Task: estimate the M06-SX result for C12H4F4Cl2O2 (P-1) (at 3 GPa).
Answer: calculated energy band gap 2.33 eV

Q: What does HSE06 hybrid DFT give for CaHfN2 (I41/amd)?
A: The formation enthalpy is -1.53 eV atom⁻¹.

Q: What does rVV10 give for Si6H16O4P2 (P-1)?
A: The ρ_calc is 1.415 g/cm^3, the mean nearest-neighbour distance is 1.407 Å, the a-axis length is 5.498 Å, the unit cell dimension b is 6.753 Å, the unit-cell edge length c is 10.49 Å and the average distance from the Si site to its 2 nearest neighbors is 1.492 Å.

Q: What does SevenNet-l3i5 (machine-learned potential) give for LaPdInGa2 (Imm2) (+1.5% isotropic strain within the (100) plane)?
A: The E_strained − E_unstrained is 2.428 meV/atom and the avg. in-plane stress (+ = tension) is 1.180 GPa.

Q: What does DFT (PBEsol) give for PbCdSn2Se4 (Fmmm)?
A: The volume per atom is 25.9 Å³ per atom.

Task: estimate the revTPSS result for SnTe3 (P4/mmm).
Answer: formation enthalpy -0.10 eV atom⁻¹

Q: What does HSE06 hybrid DFT give for Rb2CaMgSb2 (P-4m2) (+1% axial strain in the [001] direction)?
A: The calculated energy band gap is 1.75 eV.

Q: What does DFT (PBEsol) give for Y2PdMn3Ga4 (P-4m2)?
A: The volume per atom is 17.5 Å³ per atom.